DFT results

At the DFT (r2SCAN) level, AgCu3 (Pmmm) shows a DOS within ~0.2 eV of E_F of 0.267 states/eV per atom, a Fermi velocity averaged over the Fermi surface of 10.97 10⁵ m/s, a G_Hill of 37.25 GPa, a modulus of elasticity (Hill average) of 102.6 GPa, a Hill-averaged Poisson ratio of 0.377 and an isotropic aggregate V_P of 4.452 km/s.